Computed values

Formula & System & Functional & Remark & ⟨d⟩ of the stretching bonds [Å] \\
\hline
aminated m-HfO2(001) (bridging NH2: 3.8 nm⁻², bridging OH: 3.8 nm⁻²) & band of the O-H stretch of hydrogen-bonded OH bonded to three Hf (one mode per cell) at the reacting site after the step N-H* + HfCl4 → N-HfCl3* + HCl, 1.1 nm² surface cell & rev-vdW-DF2 & the product may have lower forms & 0.989 \\
alpha-cristobalite SiO2 (101) surface carrying 4.9 × 10¹⁴ single silanols/cm² & band of the O-H stretch of hydrogen-bonded OH bonded to Si (the lower in wavenumber of 2 such; one mode per cell) at the reacting site before the step O-Ru(C5H5)(CO)2* + H2O → O-Ru(OH)(CO)2* + CpH (earlier: RuCpEt(CO)2 binds at O-H and loses Et as C2H6), 1.6 nm² surface cell & DFT-PBEsol & - & 0.999 \\
bare Mo(110) surface & band of the antisymmetric C-H stretch of CH3 bonded to three Mo (one mode per cell) at the reacting site after the step AlMe2(OiPr) → AlMe(OiPr)* + Me*, 1.1 nm² surface cell & DFT-PBEsol & the product may have lower forms & 1.138 \\
bare Ir(111) surface & band of the antisymmetric C-H stretch of CH2 bonded to C and Ir (one mode per cell) at the reacting site after the step Pt(MeCp)Me3 → C9H15Pt* + H* (Pt(MeCp)Me3 dissociates at a C-H bond of the ring's methyl), 1.0 nm² surface cell & DFT-PBEsol & the product may have lower forms & 1.099 \\